ordered Mg0.5Hg0.25Zn0.25Se in I-42m, #121 / r²SCAN+rVV10 / quadrupole coupling size (Hg) 38.1 MHz / highest NQR line (Hg) 19.0 MHz
Rb2LiHgCl5 in Cmc2_1, #36 / r²SCAN+rVV10 / quadrupole coupling size (Hg) 195 MHz / highest NQR line (Hg) 102 MHz
ordered BaIn0.5Ga0.5 in P4/mmm, #123 / r2SCAN / quadrupole coupling size (In) 2.62 MHz / highest NQR line (In) 0.437 MHz
Mg2Ir2Zn in P4/mbm, #127 / r2SCAN / quadrupole coupling size (Ir) 190 MHz / highest NQR line (Ir) 97.4 MHz
Zr3AuAl3Si2 in P-62m, #189 / r2SCAN / quadrupole coupling size (Au) 36.3 MHz / highest NQR line (Au) 18.2 MHz
KHgNbBr6 in P-31c / r²SCAN+rVV10 / quadrupole coupling size (Hg) 25.9 MHz / highest NQR line (Hg) 12.9 MHz
LaAuGa2Al in Imm2, #44 / r2SCAN / quadrupole coupling size (Au) 37.5 MHz / highest NQR line (Au) 18.8 MHz
CaAu2Ge2 in I4/mmm / r2SCAN / quadrupole coupling size (Au) 48.1 MHz / highest NQR line (Au) 24.1 MHz
BaIr2P2 in C2/c, #15 / r2SCAN / quadrupole coupling size (Ir) 338 MHz / highest NQR line (Ir) 187 MHz
ordered Mg0.5Hg0.5Se in R3m, #160 / r²SCAN+rVV10 / quadrupole coupling size (Hg) 7.89 MHz / highest NQR line (Hg) 3.95 MHz
GdAu in Cmcm / r2SCAN / quadrupole coupling size (Au) 251 MHz / highest NQR line (Au) 126 MHz
LaIrIn in C2/m, #12 / r2SCAN / quadrupole coupling size (Ir) 936 MHz / highest NQR line (Ir) 489 MHz
SrY3Ir in P2_1/m, #11 / r2SCAN / quadrupole coupling size (Ir) 485 MHz / highest NQR line (Ir) 249 MHz
Ca2IrCuAl in Imm2, #44 / r2SCAN / quadrupole coupling size (Ir) 438 MHz / highest NQR line (Ir) 234 MHz
Ti2AuIn in Pmmn, #59 / r2SCAN / quadrupole coupling size (Au) 110 MHz / highest NQR line (Au) 61.3 MHz
PdIrTe3 in Cmc2_1, #36 / r2SCAN / quadrupole coupling size (Ir) 112 MHz / highest NQR line (Ir) 62.1 MHz